r²SCAN+D3(BJ) predicts that ZrNBr (space group Pmmn) (+0.8% biaxial strain in the (001) plane) (remark: doubtful) has an electron effective mass of 0.49 m_0.
GGA-PBEsol predicts that zirconium oxide (ZrO₂) (space group C2/m, No. 12) has an electron effective mass of 2.32 m_0.
GGA-PBEsol predicts that silver copper oxide (AgCu₇O₄) (space group P2/m, No. 10) ((010) biaxial strain, ε = +0.75%) (remark: doubtful: the k-points may have missed a band edge, or a crossing of bands) has an electron effective mass of 1.02 m_0.
PBE+D3 predicts that wurtzite GaP (space group P6₃mc, No. 186) has an electron effective mass of 0.18 m_0. When GaP (zincblende, F-43m) is measured, the electron mass is 0.35 m_e.
LAK predicts that tantalum oxide (Ta₂O₅) (space group Cm, No. 8) (+2.25% [001]/[010] shear strain) has an electron effective mass of 2.71 m_0.
GGA-PBE gives yttrium scandium indium nitride (YSc₆InN₈) (space group C2/m, No. 12) an electron effective mass of 0.28 m_0.
rev-vdW-DF2 gives Pb₃VPO₈ (space group R3m, No. 160) an electron effective mass of 1.23 m_0.
r²SCAN gives Na₃F₂Cl (space group C2/m, No. 12) an electron effective mass of 0.51 m_0.